Computed values

[optB88-vdW] LaRhSn3 [I4mm], neutral La vacancy, 25-atom supercell, elemental reference states (remark: doubtful: it includes the strain energy of another functional's geometry): formation enthalpy = 2.71 eV
[PET-MAD-S 1.6 (machine-learned potential)] Au10ZnAgSb2 [I4/mmm]: Hill shear modulus = 14.35 GPa, VRH Young's modulus = 41.06 GPa, highest zone-center phonon frequency of the computed cell = 149.3 1/cm, mixing energy relative to Au5AgSb and Au5ZnSb in the P4/mmm structure = 2.964 meV per atom, VRH Poisson's ratio = 0.431, speed of sound (longitudinal, polycrystalline) = 2.857 km/s
[PBEsol] Nb3Mo3AgAl [R3]: DOS within ~0.4 eV of EF = 1.077 states/eV per atom, Hill shear modulus = 78.88 GPa, VRH Young's modulus = 209.7 GPa, elastic stiffness coefficient c11 = 304.1 GPa, elastic stiffness coefficient c12 = 142.1 GPa, elastic stiffness coefficient c13 = 166.6 GPa
[HSE06] Au2Cu, film, in (001) orientation,, thickness ~11 Å, Ag replacing the outermost Au atoms: work function = 4.17 eV
[HSE06] Ti3TaNb2Ru6 [P-3m1]: calculated band-gap energy = 0.00 eV
[N12] CsPdBr3 [C2/c], (110) facet, d_slab = 6.3 Å: IP = 4.78 eV
[HSE06] RuCoCu2 [P4/mmm], substitutional Ag impurity at the Ru site, 1/9 substitution: DOS within ~0.4 eV of EF = 0.439 states/eV per atom, spin polarization around the Fermi energy = -18.41 %, maximum spin magnetic moment on a single atom = 2.262 μ_B
[PBEsol] Pd5Se4 [P21/c], (001) facet, d_slab = 10.8 Å: DOS within ~0.2 eV of EF = 0.422 states/eV per atom
[LDA] SrPtIn [P213], (001) facet, d_slab = 14.0 Å: DOS within ~0.2 eV of EF = 0.495 states/eV per atom
[MACE-MPA-0 (machine-learned potential)] pyrite PdN2 [Pa-3], (001) surface, 7.3 Å film (remark: doubtful: the cells may differ in a second way, such as a distortion that only some of them made, so their differences needn't come from the stated change): surface energy σ = -0.51 J m-2
[HSE06] HgZnSe2 [P1], neutral Se vacancy (site 3 of 4), 32 atoms/cell: calculated largest spacing between adjacent energy levels near the Fermi level = 1.693 eV, calculated energy separation between the highest filled and lowest empty states = 1.693 eV
[r2SCAN] Ti2PtCuAl2 [P-6m2], substitutional Mn impurity at the Ti site, 1/16 substitution (remark: doubtful: the cells may be in different spin or electronic states, so their differences needn't come from the stated change): ΔE_sub = -0.11 eV
[M05-2X] Cs2Ba3Cu2Sb2S10 [P-1], substitutional Ge impurity at the Sb site, 1/4 substitution: net spin magnetisation per cell = 1 μ_B, maximum spin magnetic moment on a single atom = 0.201 μ_B
[SG4] NbSn2 [Fddd]: DOS within ~0.4 eV of EF = 0.522 states/eV per atom
[rev-vdW-DF2] PdCu2Se4 [Imma], neutral Se vacancy (next to 2 Cu and 2 Pd), 28-atom supercell, elemental reference states (remark: doubtful: it includes the strain energy of another functional's geometry): formation enthalpy = 1.17 eV
[r2SCAN+D3(BJ)-ATM+SOC] zinc-blende ZnPo, (110) facet, d_slab = 20.0 Å (remark: doubtful: it includes the strain energy of another functional's geometry): surface energy σ = 0.34 J m-2
[r2SCAN] zinc-blende GeC [F-43m]: Debye temperature (elastic) = 750.8 K
[HSE06] Zr2Nb, (100) film, about 8 Å thick, with Ta for the outermost Nb: DOS within ~0.2 eV of EF = 1.021 states/eV per atom
[r2SCAN] In3Ga2AlAs6 [Pm], neutral In vacancy (site 1 of 3), 24 atoms/cell: calculated largest spacing between adjacent energy levels near the Fermi level = 0.302 eV, calculated energy separation between the highest filled and lowest empty states = 0.000 eV
[HSE06] La3ScO6 [Amm2], (010) facet, d_slab = 4.7 Å (remark: doubtful: the cell's symmetry or starting geometry may have kept it from a lower structure): calculated band-gap energy = 2.20 eV
[optB88-vdW] Sn4SiGe5 [Cm]: DOS within ~0.4 eV of EF = 0.080 states/eV per atom
[PBEsol] BaAg2BiAs [P4/nmm]: frequency of the lowest Γ-point optical mode (negative values denote imaginary frequencies) = 26.63 1/cm
[r2SCAN] Sn4AsSeS2 [P2/m], neutral S vacancy (site 1 of 2), 32 atoms/cell: average nearest-neighbor outward relaxation at the defect site = -0.064 angstrom, maximum host-atom displacement = 0.340 angstrom
[HSE06+D3] SbGaSe2Te [Pm], 2D slab, 1 monolayer (remark: doubtful): IP = 5.95 eV